Computed values

At the GGA-PBEsol level, Sn2Ge2Se2STe (Pm, No. 6) (remark: doubtful: it includes the strain energy of another functional's geometry) shows an energy of mixing from Sn2Ge2Se3Te and Sn2Ge2S3Te in the Pm structure of -0.910 meV/atom.